{"compound": "the reaction CH3CH2I* → C2H5* + I* on Ir(111) precovered with 1.9 (Cp) per nm²", "system": "1.61 nm² cell", "method": "optB88-vdW//rev-vdW-DF2", "remark": "the same calculation in rev-vdW-DF2 missed its lab check on clean surfaces' barriers; the layer has a lower arrangement that the search missed; the clean surface's cell may differ in width; further bonds break past the saddle", "TS energy shift, covered minus clean surface, gas-referenced [eV]": 0.28}
{"compound": "the reaction Rh(CH3C(O)CHC(CH2)O)(acac)2* → Rh(acac)2* + CH3C(O)CHC(CH2)O* on Rh(111) precovered with 23.5 B per nm²", "system": "1.57 nm² cell, acac: acetylacetonate", "method": "optB88-vdW//rev-vdW-DF2", "remark": "the same calculation in rev-vdW-DF2 missed its lab check on clean surfaces' barriers; the layer has a lower arrangement that the search missed; the surface itself rearranges; counts from the reactant's rearranged layer; the search may have missed a lower arrangement of the layer; it binds differently on the clean surface; the clean surface's cell may differ in width", "TS energy shift, covered minus clean surface, gas-referenced [eV]": -1.40}
{"compound": "the reaction MoO2F2* → MoOF2* + O* on Mo(110) precovered with 10.7 O per nm²", "system": "1.12 nm² cell", "method": "r2SCAN+rVV10//rev-vdW-DF2", "remark": "the same calculation in rev-vdW-DF2 missed its lab check on clean surfaces' barriers; the layer has a lower arrangement that the search missed; the barrier may be far too high, as the path may not begin at the reactant's lowest pose; the layer rearranges into a higher form than its reference, and a lower one may exist; the clean surface was searched harder than the layer", "TS energy shift, covered minus clean surface, gas-referenced [eV]": 2.35}